First-principles data

When S at the Σ5 (310)[001] symmetric tilt grain boundary in fcc Ag (one solute atom per 1.07 nm²) is calculated with RPBE (remark: only its sign in r2SCAN was checked against measurements), the Rice-Wang strengthening energy per solute atom (positive = strengthening, negative = embrittling), solute in its most stable site on either fracture surface is -0.80 eV.

We ran r2SCAN meta-GGA on the (311) surface of CoSi2 in Fm-3m (fluorite-type structure, 16.0 Å slab, relaxed in the 1×1 cell, cut between atomic planes 0.40 Å apart, with Co outermost on one side and Si on the other, on the side cut with Si outermost, for the Si atom 0.70 Å below the outermost atom) (remark: may be of another magnetic state; r2SCAN probably overstates the clean faces' magnetism) and found that its vertical shift from the bulk lattice site (positive towards the vacuum) is -0.09 angstrom, its in-plane shift Δr_∥ from the bulk lattice site is 0.06 angstrom, its Bader charge is 0.24 e and its closest Si-Co contact is 2.23 angstrom.

We ran ωB97X-D3(BJ) on gaseous MoO2(NMe2)⁺ (singlet, cation of: (dimethylamido)dioxomolybdenum) and found that its Mo–O distance (center to ligand) is 1.659 angstrom, its R_Mo–N is 1.866 angstrom, its angle between the Mo–N and Mo–O bonds is 107 ° and its ∠O–Mo–O is 111 °.

We ran HSE06-D3(BJ)//r²SCAN+rVV10 on the etch step (*N)SiF3 + HCl(g) → *NH + SiClF3(g) (HCl breaking the last Si-N back bond; once the site has reacted with 2 HF) on amorphous Si3N4 with NH2 and NH surface densities of 4.3 and 4.3 nm⁻² (surface Si with pre-reaction bonds to F of 1.58, 1.58 and 1.58 Å and to N of 1.67 Å, of which the 1.67 Å one breaks, lateral cell area 1.16 nm²) (remark: not checked against measurements; its edge-sharing tetrahedra may be unusually reactive; one patch of a glass that a learned potential made; one site of one small amorphous model; the surface is metastable, as it has a lower form) and found that its energy of the separated products relative to the separated reactants is 0.51 eV, its reaction energy ΔE_r (free reactants to adsorbed products, desorption excluded) is 0.12 eV and its desorption energy of the gas-phase product is 0.40 eV.

We ran PBEsol on r²SCAN geometries on molybdenum impurity atoms dissolved in Zr in P63/mmc (remark: the same calculation in r2SCAN missed its lab check on differences between solutes; this route is in doubt) and found that its activation energy for vacancy-mediated diffusion at equilibrium, referenced to the most stable site is 2.60 eV.

When the reaction O-H* + Hf(NEtMe)4 → O-Hf(NEtMe)3* + HNEtMe (Hf(NEtMe)4 = tetrakis(ethylmethylamido)hafnium) at a full inhibitor layer of bis(dimethylamino)dimethylsilane (bound by SiMe2(NMe2)2 + H* → SiC4H12N* + C2H7N; 1.7 per nm²), less one molecule per cell, on amorphous HfO2 with 6.7 OH per nm² (1.19 nm² cell, gas at 10 Pa) is calculated with transition-state theory on ωB97M-V//r²SCAN+rVV10 (remark: not checked against measurements; crowded by its periodic images; one patch of a glass that a learned potential made; other bonds change too; with estimated vibrations), the log10 of the net rate per site in s⁻¹ at 150 °C, ignoring competing reactions is 4.1, the log10 of the net rate per site in s⁻¹ at 250 °C, ignoring competing reactions is 4.1 and the log10 of the net rate per site in s⁻¹ at 350 °C, ignoring competing reactions is 4.0.

When the recoil ejection of H from the surface of initially bare Si(100), with buckled dimers (p(2×2)), then modified (added HF: 5.1 per nm²) (kick along the outward normal to the H atom, which has 1 H-Si bond to the surface and is outermost, 1.18 nm² cell at 0 K) is calculated with r2SCAN meta-GGA (remark: Bader's method divides the host's own bonds unreliably), the mean Bader charge on the bonded Si neighbors before the kick is 0.69 e.

When an O atom (in CH3O3S, which has no bond to the surface; bonded to S; accepting an H bond from O; one of 3 alike) of reacted MeSO3H (split into CH3O3S (with no bond to the surface) and H (on O)) on TiN(111) covered by 2/3 ML O + 1/3 ML OH, both on the N sites that continue the bulk lattice (surface coverage 1.08 nm⁻²) is calculated with r²SCAN ΔSCF on r²SCAN+rVV10 geometries (remark: not checked against measurements; an idealized termination; other products may be lower; the hole is probably overscreened in this small cell), the core-level O 1s binding-energy shift (relative to O bonded to S in gaseous MeSO3H, after adding the adsorbate-free surface's work function) is -3.01 eV and the final-state (screening) part of the O 1s shift (relative to O bonded to S in gaseous MeSO3H, after adding the adsorbate-free surface's work function) is -1.70 eV.

When gaseous MeNO2 (name: nitromethane) is calculated with ωB97M-V//ωB97X-D3(BJ), the O 2p weight in the hole orbital created by vertical ionization is 91 %, the C 2p weight in the hole orbital created by vertical ionization is 5 % and the hole-orbital RMS radius (vertical ionisation) is 1.2 angstrom.

We ran HSE06 hybrid DFT on Al on N's site in wurtzite AlN in P63mc (charge +3, spin 1/2, about C1 symmetry, nucleus: N with 4 Al at 1.83 to 1.93 Å, 2.82 Å from the atom with the most spin) (remark: this charge is never the stable one) and found that its smallest-magnitude principal value of the ¹⁴N hyperfine tensor is 13.9 MHz, its ¹⁴N A-tensor eigenvalue of intermediate magnitude is 14.1 MHz, its A(¹⁴N) principal value (largest in magnitude) is 21.8 MHz and its core-polarization contribution to the ¹⁴N isotropic hyperfine coupling constant is -2.29 MHz.

When P substituting for Si at the (110) twin boundary in MnP-type NiSi (one solute atom per 0.68 nm²) is calculated with DFT (PBEsol) (remark: not checked against measurements; the fracture surfaces are metastable), the free-surface minus interface segregation energy per solute atom (Rice-Wang, negative = embrittling), with the solute at its as-cleaved surface site is -0.69 eV.

When a C atom (bonded to 2 H, C and S) of intact adsorbed EtSH on Al(111) (clean surface) (surface coverage 0.91 nm⁻²) is calculated with r²SCAN ΔSCF on r²SCAN+rVV10 geometries (remark: its lab check passed, but had no case like this), the E_B(C 1s) (E_F = 0, calibrated to one experimental line) is 285.90 eV.

We ran harmonic transition-state theory on rev-vdW-DF2 on the formation of 2 carbon adatoms from surface-bound C2 on the Al-terminated (110) facet of Al3Ta (remark: this method missed its lab check on barriers; a much lower path may exist) and found that its log10 of the rate constant of the forward reaction in s⁻¹ at 200 °C is -10.6, its log10 of the rate constant of the forward reaction in s⁻¹ at 300 °C is -6.4, its log10 of the rate constant of the forward reaction in s⁻¹ at 400 °C is -3.5 and its log10 of the site-normalized backward rate constant in s⁻¹ at unit coverages, 300 °C is 4.3.

When the reaction Mo(NtBu)2(NMe2)2 → Mo(NtBu)2(NMe2)* + NMe2* (Mo(NtBu)2(NMe2)2 = bis(tert-butylimido)bis(dimethylamido)molybdenum) on a-WO3 with 4.1 OH/nm² (W native oxide model) (10 Pa gas pressure, 1.46 nm² cell) is calculated with transition-state theory on optB88-vdW//r²SCAN+rVV10 (remark: r2SCAN+rVV10 missed its lab check on sticking probabilities; a lower path may exist; one patch of a glass that a learned potential made; the product can fall back, so it assumes a further step that takes 1 s; with estimated vibrations), the log10 of the net rate per site in s⁻¹ at 150 °C, ignoring competing reactions is -0.7, the log10 of the net rate per site in s⁻¹ at 250 °C, ignoring competing reactions is -3.3, the log10 of the net rate per site in s⁻¹ at 350 °C, ignoring competing reactions is -5.6 and the log10 of the net rate per site in s⁻¹ at 450 °C, ignoring competing reactions is -7.3.

When Pd replacing Al in zinc-blende AlAs is calculated with HSE06 hybrid DFT, the nearest-neighbor Pd-As distance (charge state +1) is 2.42 angstrom, the Δr(Pd) from the lattice site, q = +1 is 0.23 angstrom, the nearest-neighbor Pd-As distance (charge state 0) is 2.45 angstrom, the Δr(Pd) from the lattice site, q = 0 is 0.12 angstrom, the nearest-neighbor Pd-As distance (charge state -1) is 2.44 angstrom and the Δr(Pd) from the lattice site, q = -1 is 0.18 angstrom.

We ran HSE06 hybrid DFT on oxygen interstitial close to the amorphous Al2O3/amorphous InGaZnO4 interface (2.3 Å into the amorphous Al2O3 from interface 1, bonded to 1 Al + 1 In + 1 O at charge +1, bonded to 2 Al + 1 In at charge -2, Fermi level at the VBM of amorphous InGaZnO4, against O2 molecules) (remark: one site in one model; not checked against measurements) and found that its formation energy (q = +1) is -0.01 eV.